crystal & symmetry & case & theory & remark & result \\
\hline
amorphous In-Zn oxide (In:Zn = 1:1) & - & O atom (bonded to 3 In and 1 Zn; 2.94 Å from the defect) at an O vacancy (charge 0; the missing O was bonded to 2 In and 2 Zn; nearest metals In at 1.7 Å, In at 2.0 Å, Zn at 2.1 Å, Zn at 2.5 Å and In at 3.6 Å) & r²SCAN & not checked against measurements; a learned potential made the glass; with the core hole its sign may differ & initial-state O 1s core-level shift (CLS) from the mean O binding energy in the defect-free film -0.05 eV; defect-induced initial-state shift in the O 1s binding energy of the same atom -0.28 eV \\
a free-standing (001) film of 6 cation layers cut from monoclinic (P21/c) Hf0.5Zr0.5O2 & - & Hf and Zr in alternate planes, 2×1 cell, bare, doped with 1 Si for Hf per 53 Å² cell, dopants in the outermost cation layer at the face with the lower vacuum level before doping & one-shot HSE06 on r²SCAN+rVV10 orbitals and geometries & the same calculation in r2SCAN+rVV10 missed its lab check; includes a lasting rearrangement of the host & energy change on moving Si from the middle of the film to this site (negative if favorable) -1.855 eV per Si \\
monoclinic HfO$_{2}$ & P2$_{1}$/c & nearest-neighbor S$_\text{O}$–Nb$_\text{Hf}$ pair, charge 0, spin 1/2, on the O site with 3 Hf at a mean 2.08 Å, about C1 symmetry, nucleus: Nb with 6 O at 2.09 to 2.23 Å and 1 S at 2.31 Å, part of the defect and with the most spin & r²SCAN on HSE06 geometries & not checked against measurements & ⁹³Nb NQCC 81.7 MHz \\
hydroxylated α-cristobalite SiO$_{2}$(101) (single silanols, 4.9 OH/nm²) & - & reaction O-H* + BCl3 + NMe3 → O-BCl2* + NMe3·HCl (first ligand exchange), lateral cell size 1.63 nm² & transition-state theory on RPBE//r²SCAN+rVV10 & r2SCAN+rVV10 missed its lab check on barriers; a higher saddle may lie on the way; other bonds change too & log10 of the rate constant (s⁻¹) for reaction from the adsorbed state at 100 °C 7.2; log10 of the rate constant (s⁻¹) for reaction from the adsorbed state at 200 °C 8.7; log10 of the rate constant (s⁻¹) for reaction from the adsorbed state at 300 °C 9.7; log10 of the rate constant (s⁻¹) for reaction from the adsorbed state at 400 °C 10.4 \\
near-interface O vacancy in HfO$_{2}$/Ge(001) & - & 1.2 Å into the amorphous HfO2 from interface 1, the upper (001) face of Ge against HfO2, total charge +1, reaction: H in the O vacancy → the vacancy + H on a nearby anion & r²SCAN + harmonic transition-state theory & one path at one site in one model; only H's modes are counted; no tunnelling; not checked against measurements & k$_{H}$/k$_{D}$ for the forward reaction at 125 °C 2.4; k$_{H}$/k$_{D}$ for the forward reaction at 400 °C 1.8 \\
gas-phase dissociative electron attachment e⁻ + La(OH)(OEt)2 → La(OH)(OEt)⁻ + OEt & - & - & r²SCAN-D4//ωB97X-D3(BJ) & not checked against measurements; a structure keeps a stray imaginary mode & thermodynamic threshold (T = 0 K) 3.95 eV \\
Ti on Hf's site near the interface of monoclinic HfO2(001) on amorphous SiO2 & - & site bonded to 7 O atoms, 0.8 Å on the monoclinic HfO$_{2}$ side of interface 2 & r²SCAN & one site in one model; shallow levels aren't counted & most stable charge state for E$_{F}$ at the valence band maximum of monoclinic HfO$_{2}$ 0.00 e; q$_{stable}$ (E$_{F}$ at CBM of m-HfO$_{2}$) -1 e \\
amorphous In-Ga-Zn-O (In:Ga:Zn = 1:3:6) & - & H on metal at an O vacancy holding one H (charge -1; with two electrons trapped on metals) & HSE06 on r²SCAN geometries & such values missed their lab check, which had only other elements; a learned potential made the glass; some sites may ionize in a larger cell; some sites aren't minima in HSE06; some sites include a lasting rearrangement of the glass; most sites are probably less stable than at charge +1 & mean magnitude of the ²H quadrupolar coupling constant C_Q over 31 sites 0.065 MHz; ²H quadrupole coupling e²qQ/h (C_Q), smallest magnitude among 31 sites 0.030 MHz; ²H C_Q magnitude (max. of 31 sites) 0.098 MHz; spread (1 s.d.) in the absolute value of the nuclear quadrupole coupling constant C_Q of ²H among 31 sites 0.015 MHz; size of the quadrupole coupling C_Q of ²H, mean over the 7 sites where it's bonded to 1 Ga and 1 Zn 0.074 MHz; size of the quadrupole coupling C_Q of ²H, mean over the 3 sites where it's bonded to 1 Ga and 2 Zn 0.049 MHz \\
Mo on W's site in free-standing monolayer WS2 (2H) under 2% biaxial tension & - & - & r²SCAN+rVV10 & not checked against measurements & neutral formation energy from bcc Mo and bcc W -0.26 eV \\
reaction TaHCp2* → TaCp2* + H* on N-terminated ε-TaN(10-11) & - & - & harmonic transition-state theory on rev-vdW-DF2 & this method missed its lab check on barriers & log10 of the reverse rate constant in s⁻¹ at 300 °C, per site at unit coverages 6.2 \\
F_O in amorphous In-Ga-Zn-O (In:Ga:Zn = 2:3:1) & - & avg. over sites & HISS & a learned potential made the glass; not checked against measurements; a lower hop is often missed; one hop doesn't show how mobile it is & lowest single-hop migration barrier of F, charge +1 1.66 eV \\
clean GaN(10-10) & - & ordered monolayer of the thiol C6H6S (R-SH → RS* + H*, R = phenyl, H* on a surface anion), 2-molecule cell, 4.06 molecules/nm² & rev-vdW-DF2 & this kind of calculation missed its lab check; such changes were mostly too negative & coating-induced work function change Δφ from the vacuum level shift under flat-band conditions -0.71 eV \\
amorphous In-Ga-Zn-O (In:Ga:Zn = 4:2:3) & - & In atom (neighbours O at 2.06, 2.07, 2.11, 2.11 and 2.45 Å; nearest metal Zn at 3.19 Å; 5.25 Å from the defect) at an O vacancy holding one H (charge 0; as H on metal; the missing O was bonded to 3 In and 1 Zn; nearest metals In at 1.9 Å, In at 2.4 Å, Zn at 2.5 Å, In at 2.6 Å and Zn at 3.6 Å) & LAK on r²SCAN geometries & a learned potential made the glass; it may ionize in a larger cell; this form is never the stable one in HSE06 & s contribution to the local spin moment in the PAW sphere 0.006 electrons; on-site p spin magnetisation within the PAW radius 0.003 electrons; on-site d spin population (PAW sphere) 0.000 electrons \\
reaction Rh(acac)(cod)* → Rh(cyclo[CH2CH2CHCHCH2CHCHCH])(acac)* + H* on Rh(211) precovered with 1.1 acac per nm² & - & 1.78 nm² cell, acac: acetylacetonate, cod: 1,5-cyclooctadiene & harmonic transition-state theory on r²SCAN+rVV10//rev-vdW-DF2 & the same calculation in rev-vdW-DF2 missed its lab check on clean surfaces' barriers; the slab's lower magnetic state isn't used; may be too fast, as any rise to the separated fragments isn't counted & log10 of the forward rate constant in s⁻¹ at 200 °C 9.3; log10 of the forward rate constant in s⁻¹ at 300 °C 9.9; log10 of the forward rate constant in s⁻¹ at 400 °C 10.4; common logarithm of the reaction probability per surface collision from the gas phase at 300 °C, layer blocking not included 0.0 \\
one Ag adatom on strained Mo(110) (ε$_{xx}$ = ε$_{yy}$ = +3%) & - & - & transition-state theory on PBEsol with r²SCAN+rVV10's prefactor & not checked against measurements & per-path rate constant for hopping in the lowest-barrier direction at 25 °C 2.4e+08 s⁻¹; per-path rate constant for hopping in the lowest-barrier direction at 100 °C 1.1e+09 s⁻¹; per-path rate constant for hopping in the lowest-barrier direction at 250 °C 6.9e+09 s⁻¹; per-path rate constant for hopping in the lowest-barrier direction at 400 °C 1.9e+10 s⁻¹ \\
HfN & Fm-3m & Bi on Hf's site & PBEsol on r²SCAN geometries & not checked against measurements & solution energy of Bi relative to bulk Bi and bulk Hf 7.70 eV \\